Simulation summary

According to revTPSS, Ga substituting for Ge in L12 Ni3Ge (space group Pm-3m) (12.5% Ga) has a near-Fermi-level density of states (DOS, window half-width ≈ 0.4 eV) of 0.744 states/eV per atom.

According to v2-sregTM, NbIr3 (space group Pm-3m) has a near-Fermi-level density of states (DOS, window half-width ≈ 0.4 eV) of 0.418 states/eV per atom.

At the r2SCAN level, Ni3Co3La3As5P (space group P1) (middle pair) shows a near-Fermi-level density of states (DOS, window half-width ≈ 0.4 eV) of 0.565 states/eV per atom.

At the r2SCAN level, Pd9Ca2Sb4 (space group P-3m1) shows a near-Fermi-level density of states (DOS, window half-width ≈ 0.4 eV) of 0.460 states/eV per atom.

According to MS-PBEl, an As_Ti center in cubic Laves phase Co2Ti (1 in 8) has a near-Fermi-level density of states (DOS, window half-width ≈ 0.4 eV) of 0.908 states/eV per atom, an electron spin polarization in an energy window around EF of -22.62 %, a total spin magnetic moment of the cell of 15.08 Bohr magnetons and a maximum local spin moment of 1.265 Bohr magnetons.

According to r2SCAN, a neutral W vacancy in W2Mo5 (space group I4/mmm) (35-atom cell) has a near-Fermi-level density of states (DOS, window half-width ≈ 0.4 eV) of 0.548 states/eV per atom.

According to BEEF-vdW, Bi2Y6Sb3Te (space group P-1) has a near-Fermi-level density of states (DOS, window half-width ≈ 0.4 eV) of 0.244 states/eV per atom.

At the HSE06 level, a neutral Hf-on-Zr antisite (site 1 of 4) in Hf3Zr4TiN8 (space group Cm) (48-atom cell) shows a near-Fermi-level density of states (DOS, window half-width ≈ 0.4 eV) of 0.290 states/eV per atom.

At the SOGGA11 level, a Ti_Sc center (next to 3 Ga, 1 Ni, 4 Ru and 6 Sc) in GaNiRu2Sc4 (space group R-3m) (1 in 16) shows a near-Fermi-level density of states (DOS, window half-width ≈ 0.4 eV) of 0.550 states/eV per atom.

According to r2SCAN, a neutral Zr-on-As antisite in ZrIrAs (space group Imm2) (24-atom cell) has a near-Fermi-level density of states (DOS, window half-width ≈ 0.4 eV) of 0.438 states/eV per atom.

At the HSE06 level, an In_Mg center in SnTiMg2 (space group P4/mmm) (1 in 16) shows a near-Fermi-level density of states (DOS, window half-width ≈ 0.4 eV) of 0.434 states/eV per atom.

At the vdW-DF-cx level, Ti2Pt2NiCuAl2 (space group P-4m2) shows a near-Fermi-level density of states (DOS, window half-width ≈ 0.4 eV) of 0.622 states/eV per atom.

At the r2SCAN+SOC level, a W_Zr center (site 3 of 3) in Zr5HfP6 (space group C2/m) (1 in 15) shows a near-Fermi-level density of states (DOS, window half-width ≈ 0.4 eV) of 0.498 states/eV per atom.

According to HSE06, a neutral Ni vacancy (12-fold site) in Ni7GaP2 (space group I4/mmm) (50-atom cell) has a near-Fermi-level density of states (DOS, window half-width ≈ 0.4 eV) of 0.300 states/eV per atom.

At the r2SCAN+SOC level, Al2Pd9Ti (space group P4/mmm) shows a near-Fermi-level density of states (DOS, window half-width ≈ 0.4 eV) of 0.589 states/eV per atom.

According to HSE06, a neutral V_Ti center (site 2 of 3) in TaTi5N6 (space group C2/m) (36-atom cell) has a near-Fermi-level density of states (DOS, window half-width ≈ 0.4 eV) of 0.301 states/eV per atom.

At the PBEsol level, a neutral Cs vacancy in Cs2IrClBr5 (space group I4mm) (36-atom cell) shows a near-Fermi-level density of states (DOS, window half-width ≈ 0.4 eV) of 0.720 states/eV per atom, an electron spin polarization in an energy window around EF of -32.22 %, a total spin magnetic moment of the cell of 4.957 Bohr magnetons and a maximum local spin moment of 0.623 Bohr magnetons.

At the optPBE-vdW level, Pd substituting for Mn in MnCo2Sn (space group Fm-3m) (1 in 8) shows a near-Fermi-level density of states (DOS, window half-width ≈ 0.4 eV) of 0.491 states/eV per atom, an electron spin polarization in an energy window around EF of 18.20 %, a total spin magnetic moment of the cell of 38.9 Bohr magnetons and a maximum local spin moment of 3.211 Bohr magnetons.

At the r2SCAN level, Sc substituting for Nb (site 2 of 2) in Nb2C (space group Pnma) (1 in 16) shows a near-Fermi-level density of states (DOS, window half-width ≈ 0.4 eV) of 0.501 states/eV per atom.

According to MS1, Hf substituting for Zr in ZrNbW4 (space group F-43m) (1 in 4) has a near-Fermi-level density of states (DOS, window half-width ≈ 0.4 eV) of 0.576 states/eV per atom.

According to MS-B86bl, IrYO5 (space group C2/c) has a near-Fermi-level density of states (DOS, window half-width ≈ 0.4 eV) of 0.606 states/eV per atom.

At the PBEsol level, Ta4Sr3O12 (space group Im-3) (remark: doubtful) shows a near-Fermi-level density of states (DOS, window half-width ≈ 0.4 eV) of 0.159 states/eV per atom.

At the PBEsol level, In substituting for Ni in V3Ni (space group Pm-3n) (1 in 8) shows a near-Fermi-level density of states (DOS, window half-width ≈ 0.4 eV) of 1.329 states/eV per atom.

According to HSE06, Zr2HfSc (space group Pnma) has a near-Fermi-level density of states (DOS, window half-width ≈ 0.4 eV) of 0.650 states/eV per atom.

At the vdW-DF-cx level, Nb substituting for Ta in TaIr (space group I41/amd) (1 in 18) shows a near-Fermi-level density of states (DOS, window half-width ≈ 0.4 eV) of 0.609 states/eV per atom.

According to r2SCAN, a neutral Co interstitial in CoZnSnO4 (space group Imma) (28-atom cell) has a near-Fermi-level density of states (DOS, window half-width ≈ 0.4 eV) of 0.125 states/eV per atom, an electron spin polarization in an energy window around EF of -82.10 %, a total spin magnetic moment of the cell of 13.43 Bohr magnetons and a maximum local spin moment of 2.503 Bohr magnetons.

At the BEEF-vdW level, a Zn_Si center (site 2 of 3) in Mg9Si5 (space group P63/m) (1 in 10) shows a near-Fermi-level density of states (DOS, window half-width ≈ 0.4 eV) of 0.231 states/eV per atom.

At the PBEsol level, an Ag_Rh center in Rh2ScSi2 (space group I4/mmm) (1 in 10) shows a near-Fermi-level density of states (DOS, window half-width ≈ 0.4 eV) of 0.469 states/eV per atom.

At the r2SCAN level, a Fe_Mg center in Cu2MgO3 (space group Pmmn) (1 in 8) (remark: doubtful: the cells may be in different spin or electronic states, so their differences needn't come from the stated change) shows a near-Fermi-level density of states (DOS, window half-width ≈ 0.4 eV) of 0.121 states/eV per atom.

According to r2SCAN, a neutral Sn_Sr center in SnNi4Sr2Sb3 (space group P-4m2) (30-atom cell) has a near-Fermi-level density of states (DOS, window half-width ≈ 0.4 eV) of 0.535 states/eV per atom.

At the PBEsol level, Ga6AuRu5 (space group Immm) shows a near-Fermi-level density of states (DOS, window half-width ≈ 0.4 eV) of 0.502 states/eV per atom, a G_Hill of 92.81 GPa, a Young's modulus (Voigt–Reuss–Hill average) of 242.9 GPa, a Poisson's ratio νH in the Hill approximation of 0.308, a polycrystalline longitudinal sound velocity of 5.440 km/s and a transverse elastic wave velocity in the polycrystal of 2.863 km/s.

According to PBEsol, a Pb_Hf center in Ni2HfSi2 (space group I4/mmm) (1 in 5) has a near-Fermi-level density of states (DOS, window half-width ≈ 0.4 eV) of 0.532 states/eV per atom.